Calculated properties

According to r²SCAN, Ba2Au2Ga in C2/m has a formation energy of -0.69 eV atom⁻¹.
At the r2SCAN+rVV10 level, Ba4 Cu1 Mg1 Rh2 in P-6m2 shows an average Bader volume per Ba atom of 47.2 Å^3, an average Bader volume per Mg atom of 12.1 Å^3, an average Bader volume per Rh atom of 36.2 Å^3 and an average Bader volume per Cu atom of 20.8 Å^3.
At the r²SCAN level, Co3NiPt4 in I4/mmm shows a cell volume per atom of 13.3 A^3/atom.
At the HSE level, Ba1 F6 Te1 in Fdd2 shows a computed minimum direct energy gap of 7.15 eV, a computed E_g^SOC of 6.91 eV and a computed lowest direct energy gap with spin–orbit effects of 6.91 eV.
At the r²SCAN level, La5In2Ge in Pbam shows a bulk modulus K of 43 GPa.
At the r²SCAN level, Ba3 La1 Mg4 in P4/mmm shows a formation energy of -0.06 eV atom⁻¹.
At the r²SCAN level, Fr1 O8 Se2 Sm1 in P-3 shows a formation energy of -1.67 eV atom⁻¹.
According to HSE, CsK2PuI6 in R3 has a computed bandgap of 2.98 eV.